Simulation summary

Manganese diffusion by exchange with a vacancy in PtAl2 [Fm-3m] (at an Al lattice site with a paired Al vacancy, rich limits bounded by the pure elements or by spontaneously forming vacancies, no competing compounds included) was studied in r2SCAN meta-GGA (remark: this method missed its lab check; diffusion in real samples may be far faster), where its diffusion activation energy at the equilibrium vacancy concentration under Pt-rich conditions equals 2.05 eV and its diffusion activation energy at the equilibrium vacancy concentration under Al-rich conditions equals 3.50 eV.

Tin diffusion by exchange with a vacancy in NbC [Fm-3m] (at a C lattice site with a paired C vacancy, rich limits bounded by the pure elements or by spontaneously forming vacancies, no competing compounds included) was studied in optB86b-vdW on r2SCAN geometries (remark: the same calculation in r2SCAN missed its lab check; diffusion in real samples may be far faster), where its diffusion activation energy at the equilibrium vacancy concentration under Nb-rich conditions equals 2.88 eV and its diffusion activation energy at the equilibrium vacancy concentration under C-rich conditions equals 3.00 eV.

Cadmium diffusion by exchange with a vacancy in TiTaN2 [I4_1/amd] (alloy with ordered site occupancy, diffusing atom at a N lattice site, forming a pair with a missing N atom) was studied in r2SCAN meta-GGA (remark: this method missed its lab check; diffusion in real samples may be far faster), where its diffusion activation energy at the equilibrium vacancy concentration, N2 reference equals 3.94 eV.

Within RPBE on r2SCAN geometries, iridium diffusion by exchange with a vacancy in MoP [P-6m2] (at a Mo lattice site with a paired Mo vacancy, rich limits bounded by the pure elements or by spontaneously forming vacancies, no competing compounds included) (remark: the same calculation in r2SCAN missed its lab check; a structure wasn't relaxed in its final electronic state; a saddle isn't fully relaxed; an upper bound; diffusion in real samples may be far faster) is found to have a diffusion activation energy at the equilibrium vacancy concentration under Mo-rich conditions of 5.51 eV and a diffusion activation energy at the equilibrium vacancy concentration under P-rich conditions of 4.26 eV.

Cadmium diffusion by exchange with a vacancy in W2C [P-31m] (at a W lattice site with a paired W vacancy, rich limits bounded by the pure elements or by spontaneously forming vacancies, no competing compounds included) was studied in r2SCAN meta-GGA (remark: this method missed its lab check; diffusion in real samples may be far faster), where its diffusion activation energy at the equilibrium vacancy concentration under W-rich conditions equals 4.31 eV and its diffusion activation energy at the equilibrium vacancy concentration under C-rich conditions equals 4.27 eV.

Within PBEsol on r2SCAN geometries, scandium diffusion by exchange with a vacancy in TaSi2 [P6_222] (at a Ta lattice site with a paired Ta vacancy, rich limits bounded by the pure elements or by spontaneously forming vacancies, no competing compounds included) (remark: the same calculation in r2SCAN missed its lab check; an upper bound; diffusion in real samples may be far faster) is found to have a diffusion activation energy at the equilibrium vacancy concentration under Ta-rich conditions of 8.91 eV and a diffusion activation energy at the equilibrium vacancy concentration under Si-rich conditions of 7.17 eV.

Antimony diffusion by exchange with a vacancy in Ti2AlN [P6_3/mmc] (substituting for Al, as a complex with a vacant Al site) was studied in optB86b-vdW on r2SCAN geometries (remark: the same calculation in r2SCAN missed its lab check; diffusion in real samples may be far faster), where its Q with thermal equilibrium vacancies (relative to bulk Al) equals 3.50 eV.

Rhodium diffusion by exchange with a vacancy in W [Pm-3n] (substituting for W, as a complex with a vacant W site) was studied in RPBE on r2SCAN geometries (remark: the same calculation in r2SCAN missed its lab check on differences between solutes), where its activation energy for diffusion including vacancy formation, thermal equilibrium vacancies equals 6.33 eV and its E_a for diffusion at constant c_v equals 2.86 eV.

Within PBEsol on r2SCAN geometries, gold diffusion by exchange with a vacancy in IrSi [Pnma] (substitutional on the Ir site, paired with an Ir vacancy, b < a < c setting, chemical potentials limited by the elemental phases or spontaneous vacancy formation, competing compounds neglected) (remark: the same calculation in r2SCAN missed its lab check; an upper bound; diffusion in real samples may be far faster) is found to have a diffusion activation energy at the equilibrium vacancy concentration under Ir-rich conditions of 4.96 eV and a diffusion activation energy at the equilibrium vacancy concentration under Si-rich conditions of 3.51 eV.

Within RPBE on r2SCAN geometries, copper diffusion by exchange with a vacancy in RhSi [Pnma] (substitutional on the Rh site, paired with a Rh vacancy, b < a < c setting, chemical potentials limited by the elemental phases or spontaneous vacancy formation, competing compounds neglected) (remark: the same calculation in r2SCAN missed its lab check; an upper bound; diffusion in real samples may be far faster) is found to have a diffusion activation energy at the equilibrium vacancy concentration under Rh-rich conditions of 5.08 eV and a diffusion activation energy at the equilibrium vacancy concentration under Si-rich conditions of 3.50 eV.

Within r2SCAN meta-GGA, Fe migration by the vacancy mechanism in OsAl [Pm-3m] (on Al's site, paired with a vacancy of Al, rich limits set by the pure elements or spontaneous vacancies, ignoring other compounds) (remark: this method missed its lab check; diffusion in real samples may be far faster) is found to have a diffusion activation energy at the equilibrium vacancy concentration under Os-rich conditions of 7.01 eV and a diffusion activation energy at the equilibrium vacancy concentration under Al-rich conditions of 7.90 eV.

Al migration by the vacancy mechanism in NbAl3 [I4/mmm] (self-diffusion, rich limits set by the pure elements or spontaneous vacancies, ignoring other compounds) was studied in RPBE on r2SCAN geometries (remark: the same calculation in r2SCAN missed its lab check; diffusion in real samples may be far faster), where its diffusion activation energy at the equilibrium vacancy concentration under Nb-rich conditions equals 2.38 eV and its diffusion activation energy at the equilibrium vacancy concentration under Al-rich conditions equals 2.94 eV.